Calculated properties

## Zn₂Hf₃ (110) (space group P4/mmm), 6.8 Å thick
DFT-HSE06 results
remark: doubtful: it includes the strain energy of another functional's geometry
surface energy γ: 1.85 J m⁻²

## BaNiGa2 (space group Cmcm), (001) surface, 3.5 Å film
DFT-r2SCAN results
surface energy γ: 1.01 J m⁻²

## ordered InP₀.₆As₀.₄ (100) (space group C2), 18.8 Å thick
DFT-r2SCAN results
surface energy γ: 0.94 J m⁻²

## Ca3Cu2Al7 (space group C2/m), (100) surface, 4.5 Å film
DFT-HSE06 results
remark: doubtful: it includes the strain energy of another functional's geometry
surface energy γ: 1.03 J m⁻²

## SrSbS₂I (010) (space group P2₁/m), 15.7 Å thick
DFT-PBEsol results
surface energy γ: 0.20 J m⁻²

## CrRbSe₂ (112̄0) (space group R3m), 7.6 Å thick
PET-OMat-S (machine-learned potential) results
surface energy γ: 0.33 J m⁻²

## AlCa₂GeAs (010) (space group P2₁/m), 8.5 Å thick
DFT-PBEsol results
surface energy γ: 0.90 J m⁻²

## hexagonal VSi₂ (112̄0), 9.8 Å thick
DFT (LDA) results
remark: doubtful: it includes the strain energy of another functional's geometry
surface energy γ: 2.60 J m⁻²

## Sn₂AsTe (112̄0) (space group R3m), 6.1 Å thick
DFT-HSE06 results
remark: doubtful: it includes the strain energy of another functional's geometry
surface energy γ: 0.34 J m⁻²

## Ni₂Co (100) (space group C2/c), 8.0 Å thick
DFT-PBEsol results
surface energy γ: 2.42 J m⁻²

## Mg4ScSe5 (space group I4/mmm), (001) surface, 13.7 Å film
DFT-PBEsol results
surface energy γ: 0.41 J m⁻²

## NiZr₂Si₂ (010) (space group C2/m), 7.7 Å thick
DFT (LDA) results
remark: doubtful: it includes the strain energy of another functional's geometry
surface energy γ: 2.65 J m⁻²